Computed values

Compound & Space group & System & Theory & Remark & c-axis effective activation energy for diffusion mediated by Nb vacancies at 300 °C, E_f + E_m [eV] & Q_eff ∥ c (300 °C, Si antisite-vacancy pair, formation + migration) [eV] & Total effective activation energy along c for diffusion by vacancy pairs (divacancies) at 300 °C, formation plus migration [eV] \\
\hline
NbSi2 & No. 180 & 0.2 at% Si above stoichiometry & RPBE + dilute-defect thermodynamics & the same calculation in r2SCAN missed its lab check on diffusion in compounds; a lower path may exist & 4.70 & 3.73 & 5.57 \\